We ran PBE0@PBE on SnPtS2Se2 in P3m1 (+2.25% shear strain between [11-20] and [0001]) and found that its calculated Eg is 1.2 eV. When PtPdNi2Si4 in Pm (-2% biaxial strain in the (001) plane) is calculated with DFT-PBE, the first-shell Pd bond distance (max.) is 2.843 Å and the (001) out-of-plane strain is 2.179 %.